At the LAK on r2SCAN geometries level, a Zn atom (bonded to 4 O; 3.57 Å from the defect) at an O vacancy (charge 0; the missing O was bonded to 2 In and 2 Zn; nearest metals In at 1.7 Å, Zn at 1.8 Å, In at 2.4 Å, Ga at 3.0 Å and Zn at 3.5 Å) in InGaZnO$_4$ in the amorphous phase (remark: such values missed their lab check; a learned potential made the glass; includes a lasting rearrangement of the glass) shows an electric quadrupole interaction constant C_Q(⁶⁷Zn) of 17.5 MHz.
According to r2SCAN+rVV10, the reaction Si-O + HCl → Si-Cl + H-O of one molecule with one Si-O bond in SiO$_2$ glass (lowest found in a search over such bonds) (remark: this method missed its lab check on reaction energies; a learned potential made the glass) has a net reaction energy E$_{rxn}$ (reference: molecule in vacuum and empty glass matrix, negative values favorable) of -0.41 eV.
At the r2SCAN+rVV10 level, the reaction Hf* + CH3COOH(g) → Hf(CH3COO)* + H* (on O) at a top Hf atom (originally bonded to 5 O) on uncovered amorphous HfO$_2$ surface (1.19 nm² cell) (remark: not checked against measurements; one patch of a glass that a learned potential made) shows a reaction energy for uptake of the ligand of -2.93 eV.